{"compound": "LiTaO2", "space_group": "P63/mmc", "method": "r²SCAN", "bulk elastic modulus [GPa]": 176}
{"compound": "langasite-type Sr3Ga2Ge4O14", "method": "r²SCAN", "volume [Å³ per atom]": 13}
{"compound": "Hf5BN3", "space_group": "R-3m", "method": "r²SCAN", "remark": "the magnetic order is undecided", "highest magnetic moment on any atom [Bohr magnetons]": 0.04, "saturation magnetization [T]": 0.02, "abs(P(E_F)) [%]": 8}
{"compound": "Mg3Zn11O14", "space_group": "R3, No. 146", "method": "r²SCAN+rVV10", "formation energy from the elements [eV per atom]": -1.9}
{"compound": "Ta4Ag", "space_group": "C2/m", "system": "(001) surface", "method": "r²SCAN", "surface energy per unit area [J m⁻²]": 0.8}
{"compound": "LiNb8B3O8", "space_group": "P-3m1, No. 164", "method": "r²SCAN", "formation energy from the elements [eV per atom]": -1.8}
{"compound": "Ba3La5Ga12", "space_group": "P-6m2, No. 187", "method": "r²SCAN+rVV10", "formation energy from the elements [eV per atom]": -0.7}
{"compound": "LiCaZnSiC6", "space_group": "P-3m1, No. 164", "method": "r²SCAN", "bulk elastic modulus [GPa]": 116}
{"compound": "Ni7Nb16VO48", "space_group": "C2, No. 5", "method": "r²SCAN+U", "remark": "the magnetic order is undecided", "highest magnetic moment on any atom [Bohr magnetons]": 2.09, "saturation magnetization [T]": 0.16, "FM stabilisation energy against the most favourable competing order [meV per magnetic atom]": -2}
{"compound": "Si3AsH6", "space_group": "P-3, No. 147", "system": "(0001) facet", "method": "r²SCAN", "IP [eV]": 6.6}
{"compound": "Mg2Ga4O2S5Cl2", "space_group": "P-3m1", "method": "HSE", "computed smallest direct gap [eV]": 1.86}
{"compound": "Ir2ReO6", "space_group": "P4_2/mnm, No. 136", "method": "r²SCAN", "shear modulus G [GPa]": 98, "E [GPa]": 264}
{"compound": "Ba2Ge3Si", "space_group": "Imm2, No. 44", "method": "r²SCAN+rVV10", "bulk elastic modulus [GPa]": 47}
{"compound": "Y2NiRhBi2", "space_group": "P-4m2, No. 115", "system": "(112) facet, no spin", "method": "r²SCAN", "E_vac − E_F [eV]": 3.7}
{"compound": "Be2GeO4", "space_group": "I-42d, No. 122", "method": "HSE", "magnetic moment [μB per atom]": 0.0}
{"compound": "LaMgSiO4F", "space_group": "C2/c, No. 15", "system": "(100) facet", "method": "r²SCAN+rVV10", "surface energy per unit area [J m⁻²]": 0.8}
{"compound": "NaSc3In2Se6", "space_group": "Cmcm, No. 63", "method": "r²SCAN", "shear modulus G [GPa]": 26, "E [GPa]": 65}
{"compound": "Gd8AgGa7O24", "space_group": "P2_1/m, No. 11", "method": "r²SCAN", "ρ [g/cc]": 8.10, "formation energy with respect to competing phases [meV/atom]": 53, "cohesive energy of the solid [eV per atom]": 5.86}
{"compound": "Ca2Cd2As2S", "space_group": "R-3m", "method": "r²SCAN+rVV10", "magnetic moment [μB per atom]": 0.0}
{"compound": "CaP2O6", "space_group": "C2/c, No. 15", "method": "r²SCAN+rVV10", "magnetic moment [μB per atom]": 0.0}
{"compound": "Zr3SiN", "space_group": "Cmcm, No. 63", "system": "(130) facet", "method": "r²SCAN", "E_vac − E_F [eV]": 3.8}
{"compound": "Ru5Pd2", "space_group": "R-3m, No. 166", "method": "r²SCAN", "bulk elastic modulus [GPa]": 277}
{"compound": "AcPbGe", "space_group": "Cmcm, No. 63", "method": "r²SCAN", "formation energy from the elements [eV per atom]": -0.6}
{"compound": "Hf3Zr2TiC4N2", "space_group": "Pmma, No. 51", "method": "GGA-PBEsol", "computed band gap E_g [eV]": 0.0}